Calculations on the reaction BH3* → BH2* + H* on Mo(110) precovered with 5.3 Cl per nm² (1.12 nm² cell) with rev-vdW-DF2 (remark: not checked against measurements; the layer rearranges into a higher form than its reference, and a lower one may exist) yield a reaction energy E<sub>rxn</sub>, non-interacting separate adsorbates of -0.30 eV. With RPBE//rev-vdW-DF2, we obtain for the reaction Ru(cod)(CO)3* → Ru(cod)(CO)2* + CO* on Ru(0001) (cod: 1,5-cyclooctadiene) (remark: this method puts whole depositions too far uphill; a ligand is bound by another atom than usual) a reaction energy E<sub>rxn</sub>, non-interacting separate adsorbates of -0.80 eV.